Task: estimate the LDA on r2SCAN+rVV10 geometries result for a freestanding (001)-oriented tetragonal Hf<sub>0.5</sub>Zr<sub>0.5</sub>O<sub>2</sub> (P42/nmc) thin film with a thickness of 8 cation layers (indexed on a 3.6 × 3.6 × 5.2 Å cell, Hf and Zr in alternate planes, with 2 × (O replaced by 2 F) on each face per 26 Å² cell) (remark: not checked against measurements; it may have no barrier to the lower form; only metastable).
Answer: surface energy (mean of both faces, relative to the crystal and free HF and H2O at 0 K) -0.97 J/m², energy relative to the bulk monoclinic (P21/c) phase and free HF and H2O at 0 K -110.5 meV per cation, energy change from the bare film (per O replaced by 2 F, taking up HF and giving off H2O, negative if favorable) -2.148 eV and magnitude of the difference between its faces' vacuum levels 0.04 eV

Task: estimate the r2SCAN on r2SCAN+rVV10 geometries result for a free-standing (011) slab of nonpolar orthorhombic (Pbcn) HfO<sub>2</sub> with 8 cation layers (indexed on a 4.9 × 5.7 × 5.2 Å cell, with 3 H2O taken up on each face per 38 Å² cell) (remark: the same calculation in r2SCAN+rVV10 missed its lab check).
Answer: surface energy (mean of both faces, relative to the crystal and free H2O at 0 K) -0.15 J/m² and energy change from the bare film (per H2O taken up, negative if favorable) -1.582 eV